Simulation summary

According to r2SCAN+rVV10, a free-standing (-111) film of 5 cation layers cut from monoclinic (P21/c) ZrO2 (at -1.5% biaxial strain, bare) (remark: this method missed its lab check) has a change from the bulk in the spacing between cation layers 1 and 2 (counted from the surface, mean of both faces) of 0.5 % and a change from the bulk in the spacing between cation layers 2 and 3 (counted from the surface, mean of both faces) of 0.2 %.